Simulation summary

[HSE06] GeSi5C5Sn (space group Pm, no. 6), Bi(Sn), 1/4 substitution: density of states within about 0.4 eV of the Fermi level = 0.081 states/eV per atom
[GAM] ZnAgPS4 (space group I-4, no. 82): hole mass (harmonic mean over directions) = 0.877 m_e
[r²SCAN+SOC] Pt4RhTa5(101) (space group P4/mmm, no. 123), 11.1 Å thick layer: work function = 4.6 eV
[r²SCAN+rVV10] CuC3NH4I, atomically thin sheet: ionization energy = 4.5 eV
[mBEEF] rhombohedral AlLaO3, W(La), 1/8 substitution (remark: doubtful: it includes the strain energy of another functional's geometry): substitution energy = 9.8 eV
[HSE06] CaSb (space group P-62m, no. 189), neutral v(Ca) (site 2 of 2), calculated in a cell of 36 atoms: theoretical gap between filled and empty levels = 0.000 eV
[r²SCAN] Zr4CN3(10-10) (space group P-3m1, no. 164), 13.8 Å thick layer: mean distance to the nearest neighbour = 2.259 Å, distance between the film's outermost nuclei = 12.64 Å, shortest distance between two atoms = 2.188 Å
[PBEsol] Mo2GaC MAX phase (space group P63/mmc): density of states within about 0.4 eV of the Fermi level = 0.579 states/eV per atom